{"compound": "LiLaAl", "space_group": "Pnma", "method": "DFT-r2SCAN", "volume [Å³/atom]": 24}
{"compound": "lanthanum palladium selenide (La₅PdSe₄)", "space_group": "I4/m", "method": "DFT-r2SCAN", "volume [Å³/atom]": 29}
{"compound": "MoN16S15F48", "space_group": "Cm", "method": "HSE06+D3", "volume [Å³/atom]": 16}
{"compound": "LiTa₅Ru₆ intermetallic", "space_group": "Immm", "method": "DFT-r2SCAN", "volume [Å³/atom]": 15}